DFT results

formula; symmetry; theory; formation energy [eV per atom]
Zr3ZnO; Cmcm, orthorhombic; DFT-r2SCAN; -1.34
Mg4HfAg5; P4/mmm, tetragonal; SevenNet-l3i5 (machine-learned potential); -0.18
Li2HgBr4; I-4, tetragonal; DFT-r2SCAN; -1.32
V8Ir; I4/mmm, tetragonal; DFT-r2SCAN; -0.26